Computed values

When the reaction Si-O + NH3 → Si-NH2 + H-O of one molecule with one Si-O bond in densified amorphous SiO2 (at one 1.62 Å bond picked as typical, with the attacked Si bonded to 4 O, and the leaving O to 2 Si at an angle of 137° to the bond, at the transition state) is calculated with r²SCAN+rVV10 (remark: the glass is a bond-switching model; the attacked bond doesn't fully break), the partial charge of the attacked silicon from Bader analysis is 3.22 e, the AIM charge on the departing oxygen atom is -1.50 e, the partial charge (Bader) on the molecule's N is -1.58 e and the QTAIM charge of the transferred H atom is 0.60 e. When CCCH2CC(O)O adsorbed on the Ir(100) surface is calculated with RPBE//rev-vdW-DF2 (remark: the same calculation in rev-vdW-DF2 missed its lab check), the formation energy taking CH4(g), H2O(g) and H2(g) as reference states is 7.72 eV. We ran r2SCAN on the S_O–Sn_Hf center in monoclinic HfO2 in P2_1/c (charge state 0, at the O site coordinated by 3 Hf at 2.04–2.14 Å) (remark: such values missed their lab check) and found that its initial-state O 1s core-level binding energy shift relative to the pristine crystal for an atom 5.0 Å from the defect center is -0.15 eV and its initial-state O 1s core-level binding energy shift relative to the pristine crystal for an atom 5.3 Å from the defect center is 0.16 eV. When Ru on Ti's site in rutile TiO2 in P42/mnm (net spin 3 μB at charge +1 and 2 μB at charge 0, in a metastable form at charge +1) is calculated with HSE06 (remark: depends on the cell's size; the host also self-traps holes; such energies were too low in their lab check), the photon energy of vertical emission on hole capture at charge 0, if radiative is 0.73 eV and the vertical photoionization energy for hole emission from charge state +1 is 2.44 eV. When F on O's site next to Zr on Al's site in alpha-Al2O3 in R-3c (charge +1, spin 1/2, about C1 symmetry, nucleus: O with 4 Al at 1.89 to 2.02 Å, 3.04 Å from the atom with the most spin) is calculated with PBEsol on HSE06 geometries, the isotropic hyperfine parameter a for ¹⁷O is -16.7 MHz, the ¹⁷O anisotropic hfi parameter (A∥ − a)/2 is -1.38 MHz, the ¹⁷O NQCC is 2.35 MHz and the N↑ − N↓ in the atom's Voronoi cell is 0.014 electrons. We ran rev-vdW-DF2 on the reaction Ru(CH3)Cp(CO)2* → Ru(CH3)Cp(CO)* + CO* on Ru(0001) precovered with 10.1 H per nm² (cell cross-section 1.59 nm^2) (remark: this method missed its lab check on clean surfaces' barriers; the search may have missed a lower arrangement of the layer) and found that its transition-state energy relative to the adsorbed reactant is 0.26 eV, its transition-state energy relative to the gas-phase reactant is -2.24 eV and its transition-state energy relative to that on the clean surface, both referenced to the gas phase is 0.40 eV. We ran r2SCAN on Y diffusion via vacancies in Rh in Fm-3m (on the Rh sublattice, in a pair with one Rh vacancy) (remark: not checked against measurements) and found that its migration barrier in all three dimensions is 1.80 eV, its E_saddle,max (solute hops) − E_min (solute–vacancy pair) is 0.45 eV and its vacancy–solute binding energy, positive for attraction is 0.50 eV. We ran RPBE on B at the coincidence interface of Mo(110) with β-Si3N4(0001) (one solute atom per 1.05 nm², matched at 15:2 surface cells, rotated by 19.5°, Si3N4 strained by 3.6% and 1.5%) (remark: the same calculation in r2SCAN missed its lab check; an idealized interface, with no sites tried inside the Si3N4; the fracture surfaces are metastable; the parted face has a broken bond, near which the guest sits; includes a transfer of charge that parted faces wouldn't have) and found that its Rice-Wang change in work of separation per solute atom, solute on the Si3N4 fracture surface (negative if embrittling) is -1.23 eV. When Si2N2O in Cmc2_1 (sinoite, axes with c < b < a, shearing (001) in [110], with the rest of the stress tensor relaxed) is calculated with PBEsol, the true shear stress at a shear strain of 1.4% is 0.96 GPa, the true shear stress at a shear strain of 3.5% is 2.38 GPa, the true shear stress at a shear strain of 7% is 4.74 GPa, the true shear stress at a shear strain of 10.5% is 7.07 GPa, the true shear stress at a shear strain of 14% is 9.34 GPa and the true shear stress at a shear strain of 17.5% is 11.5 GPa. We ran r2SCAN on the Mn_B defect in NbB2 in P6/mmm and found that its Bader charge on Mn is -0.41 e, its magnetic moment on the Mn atom is 0 Bohr magnetons, its relaxation volume ΔV_rel is 8.0 Å³ and its shortest Mn-B interatomic distance is 1.91 Å. We ran HSE06 on interstitial O near the interface of Al2SiO5 on GaN(0001) (0.0 Å into the amorphous Al2SiO5 from interface 2, the N face, (000-1), of GaN against Al2SiO5, bonded to 1 Al + 3 Ga at charge +2, bonded to 1 Ga + 2 Si at charge -2) (remark: one site in one model; includes a wider rearrangement of the stack; the defect moves or rebonds away from this site; its depth differs with its charge; this method missed its lab check) and found that its effective electron correlation energy, U_eff, of the defect in charge state +1 is -2.59 eV. We ran rev-vdW-DF2 on HCOOH* dissociation into HCO* and OH* on Mo(321) with 3.0 preadsorbed (CH3)3CN per nm² (cell cross-section 1.67 nm^2) (remark: this method missed its lab check on clean surfaces' barriers; the layer has a lower arrangement that the search missed; counts from the reactant's rearranged layer; the top may be too high, as its layer is in a higher form than the reactant's; the search may have missed a lower arrangement of the layer; any barrier to entering the layer is left out) and found that its transition-state energy relative to the gas-phase reactant is -1.03 eV.